Calculated properties

According to r2SCAN+rVV10 with HSE06 band edges, Fm-3m NiO(100) on top of C2/m Al2O3(100) has a VBO (NiO relative to Al2O3) of 1.45 eV and a CBO (NiO relative to Al2O3) of -0.558 eV.

According to r2SCAN+rVV10 with HSE06 band edges, P63/mmc MoTe2(0001) on top of P21/c Ba2TiO4(010) has a VBO (MoTe2 relative to Ba2TiO4) of 0.829 eV and a CBO (MoTe2 relative to Ba2TiO4) of -3.73 eV.

At the r2SCAN+rVV10 with HSE06 band edges level, Fm-3m K2S(111) on Immm CsS(010) shows a VBO (K2S relative to CsS) of -0.167 eV and a CBO (K2S relative to CsS) of 0.485 eV.

At the r2SCAN+rVV10 with HSE06 band edges level, C2/m BiSe2(100) on top of P21/c Ca3WO6(10-1) shows a VBO (BiSe2 relative to Ca3WO6) of 2.38 eV and a CBO (BiSe2 relative to Ca3WO6) of -1.29 eV.

At the r2SCAN+rVV10 with HSE06 band edges level, P63mc GaN(10-10) on F-43m BeS(110) shows a VBO (GaN relative to BeS) of -0.519 eV and a CBO (GaN relative to BeS) of -1.40 eV.

According to r2SCAN+rVV10 with HSE06 band edges, P63/mmc BN(0001) on top of I-42d CuInS2(110), coincidence cell 2 has a VBO (BN relative to CuInS2) of -1.44 eV and a CBO (BN relative to CuInS2) of 2.89 eV.

According to r2SCAN+rVV10 with HSE06 band edges, P4/nmm WO3(001) on top of Pmc21 AlGaN2(100) [wurtzite (11-20)] has a VBO (WO3 relative to AlGaN2) of -1.65 eV and a CBO (WO3 relative to AlGaN2) of -4.37 eV.

At the r2SCAN+rVV10 with HSE06 band edges level, P42/mnm GeO2(101) on top of P312 SrGeTeO6(0001) shows a VBO (GeO2 relative to SrGeTeO6) of -2.34 eV and a CBO (GeO2 relative to SrGeTeO6) of -3.84 eV.

At the r2SCAN+rVV10 with HSE06 band edges level, Pnma CaZrO3(100) on top of P42/mnm SnO2(100), coincidence cell 2 shows a VBO (CaZrO3 relative to SnO2) of -0.0121 eV and a CBO (CaZrO3 relative to SnO2) of 2.77 eV.

According to r2SCAN+rVV10 with HSE06 band edges, P42/mnm GeO2(100) on top of I-42d CuPN2(101) has a VBO (GeO2 relative to CuPN2) of -1.90 eV and a CBO (GeO2 relative to CuPN2) of -1.44 eV.

According to r2SCAN+rVV10 with HSE06 band edges, P3221 SiO2(10-10) on I-42d CuBS2(101) has a VBO (SiO2 relative to CuBS2) of -3.55 eV and a CBO (SiO2 relative to CuBS2) of 1.58 eV.

According to r2SCAN+rVV10 with HSE06 band edges, P-3m1 SnS2(0001) on top of Imma Zn2SnO4(101) [spinel (111)] has a VBO (SnS2 relative to Zn2SnO4) of -1.04 eV and a CBO (SnS2 relative to Zn2SnO4) of -1.58 eV.

According to r2SCAN+rVV10 with HSE06 band edges, F-43m CuBr(110) on top of F-43m ZnSe(110) has a VBO (CuBr relative to ZnSe) of 0.369 eV and a CBO (CuBr relative to ZnSe) of 0.215 eV.

At the r2SCAN+rVV10 with HSE06 band edges level, Fm-3m GeTe(110) on top of Pm-3m LaAlO3(110) shows a VBO (GeTe relative to LaAlO3) of 3.62 eV and a CBO (GeTe relative to LaAlO3) of -0.967 eV.

According to r2SCAN+rVV10 with HSE06 band edges, C2/c V2Se9(110) on top of F-43m GaP(110) has a VBO (V2Se9 relative to GaP) of -0.314 eV and a CBO (V2Se9 relative to GaP) of -0.993 eV.

According to r2SCAN+rVV10 with HSE06 band edges, P3121 AlAsO4(0001) on top of P3121 GaPO4(0001), coincidence cell 2 has a VBO (AlAsO4 relative to GaPO4) of -0.330 eV and a CBO (AlAsO4 relative to GaPO4) of -0.813 eV.

At the r2SCAN+rVV10 with HSE06 band edges level, F-43m HoNiSb(110) on top of Cmcm Gd3NbO7(100) (remark: 4f levels left out) shows a VBO (HoNiSb relative to Gd3NbO7) of 3.76 eV and a CBO (HoNiSb relative to Gd3NbO7) of -0.0884 eV.

According to r2SCAN+rVV10 with HSE06 band edges, F-43m CdS(110) on top of Pbam PbZrO3(100), coincidence cell 2 has a VBO (CdS relative to PbZrO3) of -0.440 eV and a CBO (CdS relative to PbZrO3) of -1.86 eV.

According to r2SCAN+rVV10 with HSE06 band edges, F-43m LiZnP(110) on top of F-43m BeS(110) has a VBO (LiZnP relative to BeS) of 1.95 eV and a CBO (LiZnP relative to BeS) of -0.274 eV.

At the r2SCAN+rVV10 with HSE06 band edges level, Pm-3m TlBr(110) on top of Fm-3m RbI(100) shows a VBO (TlBr relative to RbI) of 0.301 eV and a CBO (TlBr relative to RbI) of -2.45 eV.

At the r2SCAN+rVV10 with HSE06 band edges level, P-3m1 MgCl2(0001) on Fm-3m KCl(110), fit 3 shows a VBO (MgCl2 relative to KCl) of -1.93 eV and a CBO (MgCl2 relative to KCl) of -1.52 eV.

At the r2SCAN+rVV10 with HSE06 band edges level, Fm-3m NaBr(100) on Ibam Na3AgO2(110) shows a VBO (NaBr relative to Na3AgO2) of -2.80 eV and a CBO (NaBr relative to Na3AgO2) of 0.240 eV.

At the r2SCAN+rVV10 with HSE06 band edges level, Immm Sr2PdO3(001) on R-3c Al2O3(0001) shows a VBO (Sr2PdO3 relative to Al2O3) of 1.04 eV and a CBO (Sr2PdO3 relative to Al2O3) of -5.12 eV.

According to r2SCAN+rVV10 with HSE06 band edges, Fm-3m KBr(100) on Fm-3m TmN(100) (remark: 4f levels left out) has a VBO (KBr relative to TmN) of -3.42 eV and a CBO (KBr relative to TmN) of 1.16 eV.